We ran r²SCAN on WSO2 (Cmmm) (remark: doubtful: the cell and its end members may not have kept one structure) and found that its energy of mixing ΔE_mix (reference states: WO3 and WS3, both in space group P6/mmm) is 248.4 meV/atom.